GGA-PBEsol gives the band of the symmetric Si-H stretch of SiH2 bonded to two Si (one mode per cell) at the reacting site after the step SiH2(g) → SiH2* (at the two atoms of one dimer (bare Si and bare Si)) on clean 2×1-reconstructed Si(001) surface (2.4 nm² supercell) (remark: not checked against measurements; the product may have lower forms; rough, from few k-points) an infrared intensity (per cell, summed over both in-plane directions) of 0.2 km/mol. rev-vdW-DF2 predicts that the band of the Si-O stretch of OH bonded to Si (mixed with the bend of OH bonded to Si; the higher in wavenumber of 2 such; one mode per cell) at the reacting site before the step O-SiHCl2* + H2O → O-SiHCl(OH)* + HCl (earlier: SiHCl3 binds at O-H and loses Cl as HCl) on amorphous SiO2 with a surface OH density of 4.1 nm⁻² (1.5 nm² supercell) (remark: not checked against measurements; one small patch, and a learned potential made the glass) has an infrared intensity (per cell, field normal to the surface) of 110 km/mol. GGA-PBEsol predicts that the band of the O-H stretch of weakly hydrogen-bonded OH bonded to two Al (2 modes per cell) at the reacting site after the step O-H* + SiCl4 → O-SiCl3* + HCl on hydroxylated α-Al2O3(0001), with 15.3 bridging OH per nm² (1.4 nm² cell) (remark: not checked against measurements; the product may have lower forms) has an infrared intensity (per cell, field normal to the surface) of 210 km/mol. rev-vdW-DF2 predicts that the band of the antisymmetric Hf-O stretch of O bonded to three Hf (mixed with the bend of OH bonded to three Hf; skeletal bend at Hf bonded to six O; the highest in wavenumber of 3 such; one mode per cell) at the reacting site after the step O-H* + HfCl4 → O-HfCl3* + HCl on hydroxylated m-HfO2(001) with 7.6 bridging OH/nm² (1.1 nm² supercell) (remark: not checked against measurements; the product may have lower forms) has an infrared intensity (per cell, field normal to the surface) of 96 km/mol. r2SCAN+rVV10 predicts that the band of the bend of NH bonded to two Si (the 2nd highest in wavenumber of 4 such; one mode per cell) at the reacting site after the step N-H* + Si(nPr)Cl3 → N-Si(nPr)Cl2* + HCl on β-Si3N4(0001) with surface densities of 6.0 nm⁻² for NH2 and 6.0 nm⁻² for NH (1.5 nm² supercell) (remark: not checked against measurements; the product may have lower forms) has an infrared intensity (per cell, field normal to the surface) of 0.7 km/mol. GGA-PBEsol predicts that the band of the bend of GeH bonded to three Ge (2 modes per cell) at the reacting site before the step Ge-H* + SiMe3(NMe2) → Ge-SiMe3* + HNMe2 on H-terminated Ge(100)-(2×1) (one H per dimer atom) (1.3 nm² supercell) (remark: not checked against measurements) has an infrared intensity (per cell, field normal to the surface) of 0.2 km/mol. rev-vdW-DF2 predicts that the band of the bend of OH bonded to Sn (6 modes per cell) on hydroxylated rutile SnO2(110), with 4.7 terminal OH and 4.7 bridging OH per nm² (1.3 nm² supercell) (remark: not checked against measurements) has an infrared intensity (per cell, field normal to the surface) of 140 km/mol. GGA-PBEsol gives the band of the bend of SiH bonded to Ge and two Si (2 modes per cell) at the reacting site after the step AsH3(g) → AsH2* + H* (at the two atoms of one dimer (bare Si and bare Si)) on clean Si0.5Ge0.5(001)-2×1 (2.5 nm² supercell) (remark: not checked against measurements; the product may have lower forms) an infrared intensity (per cell, field normal to the surface) of 0.1 km/mol. GGA-PBEsol predicts that the band of the Hf-Cl stretch of Cl bonded to Hf (the higher in wavenumber of 2 such; one mode per cell) at the reacting site after the step HfCl4 → HfCl3* + Cl* on bare GaAs(110) (1.4 nm² supercell) (remark: not checked against measurements; the product may have lower forms) has an infrared intensity (per cell, field normal to the surface) of 26 km/mol. GGA-PBEsol gives the band of the Si-H stretch of SiH bonded to two Cl and Si (one mode per cell) at the reacting site after the step SiH2Cl2(g) → SiHCl2* + H* (at the two atoms of one dimer (bare Si and bare Si)) on clean Si0.25Ge0.75(001)-2×1 (2.5 nm² cell) (remark: not checked against measurements; the product may have lower forms; rough, from few k-points) an infrared intensity (per cell, summed over both in-plane directions) of 150 km/mol. GGA-PBEsol predicts that the band of the antisymmetric C-H stretch of CH3 bonded to Al and Si (one mode per cell) at the reacting site after the step SiMe3(NMe2) → SiMe3* + NMe2* on bare AlN(10-10) (0.9 nm² cell) (remark: not checked against measurements; the product may have lower forms) has an infrared intensity (per cell, field normal to the surface) of 0.1 km/mol.